Task: estimate the r²SCAN result for orthorhombic YPt2Si [Pnma, orthorhombic] (structure relaxed with r2SCAN, axes chosen so that a > b > c).
Answer: ρλ along the a axis at constant λ 35.1 ×10⁻¹⁶ Ω m², ρλ along the b axis at constant λ 20.3 ×10⁻¹⁶ Ω m², product of bulk resistivity and electron mean free path for current along c, with constant mean free path 21.2 ×10⁻¹⁶ Ω m² and ρλ (constant λ, from direction-averaged σ) 24.0 ×10⁻¹⁶ Ω m²

Task: estimate the LAK result for tetragonal YGa6 [P4/nbm, tetragonal] (relaxed using the r2SCAN functional).
Answer: ρλ along the a axis at constant λ 20.9 ×10⁻¹⁶ Ω m², product of bulk resistivity and electron mean free path for current along c, with constant mean free path 57.9 ×10⁻¹⁶ Ω m² and ρλ (constant λ, from direction-averaged σ) 26.6 ×10⁻¹⁶ Ω m²

Q: What does LAK give for Cu3Au-type PdCu3 (remark: not checked against measurements)?
A: The ρ₀λ product (constant mean free path approximation) is 8.09 ×10⁻¹⁶ Ω m².

Q: What does r²SCAN + SOC give for hexagonal Nb5Ga4 [P63/mcm, hexagonal] (relaxed using the r2SCAN functional)?
A: The ρλ along the a axis at constant λ is 29.8 ×10⁻¹⁶ Ω m², the product of bulk resistivity and electron mean free path for current along c, with constant mean free path is 23.8 ×10⁻¹⁶ Ω m² and the ρλ (constant λ, from direction-averaged σ) is 27.5 ×10⁻¹⁶ Ω m².

Task: estimate the r²SCAN + SOC result for hexagonal LaNiP [P63/mmc, hexagonal] (relaxed using the r2SCAN functional).
Answer: ρλ along the a axis at constant λ 20.2 ×10⁻¹⁶ Ω m², product of bulk resistivity and electron mean free path for current along c, with constant mean free path 90.7 ×10⁻¹⁶ Ω m² and ρλ (constant λ, from direction-averaged σ) 27.2 ×10⁻¹⁶ Ω m²

Q: What does LAK give for CrB4 [Pnnm] (r2SCAN structure, axes c < a < b)?
A: The ρλ along the a axis at constant λ is 30.9 ×10⁻¹⁶ Ω m², the ρλ along the b axis at constant λ is 38.1 ×10⁻¹⁶ Ω m², the product of bulk resistivity and electron mean free path for current along c, with constant mean free path is 112 ×10⁻¹⁶ Ω m² and the ρλ (constant λ, from direction-averaged σ) is 44.4 ×10⁻¹⁶ Ω m².

Task: estimate the LAK result for Li13Sn5 [P-3m1] (r2SCAN structure).
Answer: ρλ along the a axis at constant λ 21.0 ×10⁻¹⁶ Ω m², product of bulk resistivity and electron mean free path for current along c, with constant mean free path 44.0 ×10⁻¹⁶ Ω m² and ρλ (constant λ, from direction-averaged σ) 25.4 ×10⁻¹⁶ Ω m²

Q: What does TASK give for niobium tin carbide MAX phase [P63/mmc, hexagonal] (remark: not checked against measurements)?
A: The ρλ along the a axis at constant λ is 9.81 ×10⁻¹⁶ Ω m², the product of bulk resistivity and electron mean free path for current along c, with constant mean free path is 17.8 ×10⁻¹⁶ Ω m² and the direction-averaged ρ₀λ product (constant mean free path approximation) is 11.5 ×10⁻¹⁶ Ω m².

Q: What does r²SCAN give for CsCl-type nickel beryllide (relaxed using the r2SCAN functional) (remark: the lattice has imaginary phonons at 295 K in one or more functionals)?
A: The ρ₀λ product (constant mean free path approximation) is 7.63 ×10⁻¹⁶ Ω m².

Q: What does LAK give for rhombohedral KZrS2 [R-3m, rhombohedral] (relaxed using the r2SCAN functional) (remark: the lattice has imaginary phonons at 295 K in one or more functionals)?
A: The ρλ along the a axis at constant λ is 13.8 ×10⁻¹⁶ Ω m², the product of bulk resistivity and electron mean free path for current along c, with constant mean free path is 210 ×10⁻¹⁶ Ω m² and the ρλ (constant λ, from direction-averaged σ) is 20.0 ×10⁻¹⁶ Ω m².

Q: What does LAK give for orthorhombic Ca2Cu2Ga [Immm, orthorhombic] (r2SCAN-optimized geometry with lattice parameters a < b < c)?
A: The ρλ along the a axis at constant λ is 10.7 ×10⁻¹⁶ Ω m², the ρλ along the b axis at constant λ is 16.3 ×10⁻¹⁶ Ω m², the product of bulk resistivity and electron mean free path for current along c, with constant mean free path is 37.2 ×10⁻¹⁶ Ω m² and the ρλ (constant λ, from direction-averaged σ) is 16.5 ×10⁻¹⁶ Ω m².

Q: What does LAK give for tetragonal La2Cu2In [P4/mbm, tetragonal] (relaxed using the r2SCAN functional)?
A: The ρλ along the a axis at constant λ is 21.7 ×10⁻¹⁶ Ω m², the product of bulk resistivity and electron mean free path for current along c, with constant mean free path is 13.7 ×10⁻¹⁶ Ω m² and the ρλ (constant λ, from direction-averaged σ) is 18.2 ×10⁻¹⁶ Ω m².

Q: What does r²SCAN give for trigonal CaAl2Si2 [P-3m1, trigonal] (relaxed using the r2SCAN functional)?
A: The ρλ along the a axis at constant λ is 94.7 ×10⁻¹⁶ Ω m², the product of bulk resistivity and electron mean free path for current along c, with constant mean free path is 208 ×10⁻¹⁶ Ω m² and the ρλ (constant λ, from direction-averaged σ) is 116 ×10⁻¹⁶ Ω m².

Task: estimate the HSE result for D019 lanthanum trialuminide (relaxed using the r2SCAN functional).
Answer: ρλ along the a axis at constant λ 38.3 ×10⁻¹⁶ Ω m², product of bulk resistivity and electron mean free path for current along c, with constant mean free path 12.7 ×10⁻¹⁶ Ω m² and ρλ (constant λ, from direction-averaged σ) 22.9 ×10⁻¹⁶ Ω m²

Q: What does HSE give for LiPt7 [Fm-3m] (r2SCAN structure)?
A: The ρ₀λ product (constant mean free path approximation) is 6.06 ×10⁻¹⁶ Ω m².

Q: What does HSE give for cubic Li2PdAl [F-43m, cubic] (relaxed using the r2SCAN functional)?
A: The ρ₀λ product (constant mean free path approximation) is 8.17 ×10⁻¹⁶ Ω m².

Q: What does LAK give for tetragonal Ta5As4 [I4/m, tetragonal] (relaxed using the r2SCAN functional)?
A: The ρλ along the a axis at constant λ is 43.4 ×10⁻¹⁶ Ω m², the product of bulk resistivity and electron mean free path for current along c, with constant mean free path is 19.5 ×10⁻¹⁶ Ω m² and the ρλ (constant λ, from direction-averaged σ) is 30.8 ×10⁻¹⁶ Ω m².

Q: What does r²SCAN + SOC give for tetragonal BaCd11 [I41/amd, tetragonal] (relaxed using the r2SCAN functional)?
A: The ρλ along the a axis at constant λ is 28.3 ×10⁻¹⁶ Ω m², the product of bulk resistivity and electron mean free path for current along c, with constant mean free path is 35.0 ×10⁻¹⁶ Ω m² and the ρλ (constant λ, from direction-averaged σ) is 30.3 ×10⁻¹⁶ Ω m².

Task: estimate the RPBE result for C40 tantalum disilicide (remark: not checked against measurements).
Answer: ρλ along the a axis at constant λ 19.5 ×10⁻¹⁶ Ω m², product of bulk resistivity and electron mean free path for current along c, with constant mean free path 20.5 ×10⁻¹⁶ Ω m² and direction-averaged ρ₀λ product (constant mean free path approximation) 19.8 ×10⁻¹⁶ Ω m²

Q: What does r²SCAN + SOC give for rhombohedral silver antimony telluride (relaxed using the r2SCAN functional) (remark: without dispersion, so weakly bound layers or chains may lie too far apart; the lattice has imaginary phonons at 295 K in one or more functionals)?
A: The ρλ along the a axis at constant λ is 46.6 ×10⁻¹⁶ Ω m², the product of bulk resistivity and electron mean free path for current along c, with constant mean free path is 47.8 ×10⁻¹⁶ Ω m² and the ρλ (constant λ, from direction-averaged σ) is 47.0 ×10⁻¹⁶ Ω m².

Q: What does r²SCAN give for hexagonal YCuAl [P-62m, hexagonal] (relaxed using the r2SCAN functional)?
A: The ρλ along the a axis at constant λ is 16.7 ×10⁻¹⁶ Ω m², the product of bulk resistivity and electron mean free path for current along c, with constant mean free path is 11.6 ×10⁻¹⁶ Ω m² and the ρλ (constant λ, from direction-averaged σ) is 14.6 ×10⁻¹⁶ Ω m².

Q: What does LAK give for Cr3Si-type trimolybdenum silicide (remark: not checked against measurements)?
A: The ρ₀λ product (constant mean free path approximation) is 9.52 ×10⁻¹⁶ Ω m².

Q: What does HSE give for antiperovskite Sc3SnC (relaxed using the r2SCAN functional)?
A: The ρ₀λ product (constant mean free path approximation) is 19.8 ×10⁻¹⁶ Ω m².

Task: estimate the r²SCAN (VASP) result for theta-tantalum nitride (remark: not checked against measurements).
Answer: ρλ along the a axis at constant λ 235 ×10⁻¹⁶ Ω m², product of bulk resistivity and electron mean free path for current along c, with constant mean free path 454 ×10⁻¹⁶ Ω m² and direction-averaged ρ₀λ product (constant mean free path approximation) 280 ×10⁻¹⁶ Ω m²

Q: What does r²SCAN give for tetragonal Mo3B2 [P4/mbm, tetragonal] (remark: not checked against measurements)?
A: The ρλ along the a axis at constant λ is 8.15 ×10⁻¹⁶ Ω m², the product of bulk resistivity and electron mean free path for current along c, with constant mean free path is 10.5 ×10⁻¹⁶ Ω m² and the direction-averaged ρ₀λ product (constant mean free path approximation) is 8.81 ×10⁻¹⁶ Ω m².

Q: What does RPBE give for β-molybdenum monoboride (remark: not checked against measurements)?
A: The ρλ along the a axis at constant λ is 8.97 ×10⁻¹⁶ Ω m², the ρλ along the b axis at constant λ is 7.90 ×10⁻¹⁶ Ω m², the product of bulk resistivity and electron mean free path for current along c, with constant mean free path is 5.77 ×10⁻¹⁶ Ω m² and the direction-averaged ρ₀λ product (constant mean free path approximation) is 7.29 ×10⁻¹⁶ Ω m².

Q: What does LAK give for orthorhombic SrIrIn4 [Pmma, orthorhombic] (r2SCAN-optimized geometry with lattice parameters b < c < a)?
A: The ρλ along the a axis at constant λ is 37.3 ×10⁻¹⁶ Ω m², the ρλ along the b axis at constant λ is 21.2 ×10⁻¹⁶ Ω m², the product of bulk resistivity and electron mean free path for current along c, with constant mean free path is 39.3 ×10⁻¹⁶ Ω m² and the ρλ (constant λ, from direction-averaged σ) is 30.2 ×10⁻¹⁶ Ω m².

Task: estimate the LAK result for CaSb2 [P21/m] (r2SCAN structure, axes b < a < c) (remark: without dispersion, so weakly bound layers or chains may lie too far apart).
Answer: ρλ (constant λ, from direction-averaged σ) 77.0 ×10⁻¹⁶ Ω m²

Q: What does GGA-PBEsol give for D03 LaMg3 (relaxed using the r2SCAN functional)?
A: The ρ₀λ product (constant mean free path approximation) is 16.8 ×10⁻¹⁶ Ω m².

Task: estimate the HSE result for rhombohedral Lu3Pd4 [R-3, rhombohedral] (relaxed using the r2SCAN functional).
Answer: ρλ along the a axis at constant λ 21.8 ×10⁻¹⁶ Ω m², product of bulk resistivity and electron mean free path for current along c, with constant mean free path 23.8 ×10⁻¹⁶ Ω m² and ρλ (constant λ, from direction-averaged σ) 22.5 ×10⁻¹⁶ Ω m²

Q: What does HSE give for orthorhombic Ca2MgPd2 [Immm, orthorhombic] (remark: not checked against measurements)?
A: The ρλ along the a axis at constant λ is 12.6 ×10⁻¹⁶ Ω m², the ρλ along the b axis at constant λ is 14.3 ×10⁻¹⁶ Ω m², the product of bulk resistivity and electron mean free path for current along c, with constant mean free path is 16.5 ×10⁻¹⁶ Ω m² and the direction-averaged ρ₀λ product (constant mean free path approximation) is 14.3 ×10⁻¹⁶ Ω m².

Q: What does r²SCAN give for Ni3Sn-type ZrNi3 (relaxed using the r2SCAN functional)?
A: The ρλ along the a axis at constant λ is 50.0 ×10⁻¹⁶ Ω m², the product of bulk resistivity and electron mean free path for current along c, with constant mean free path is 17.4 ×10⁻¹⁶ Ω m² and the ρλ (constant λ, from direction-averaged σ) is 30.8 ×10⁻¹⁶ Ω m².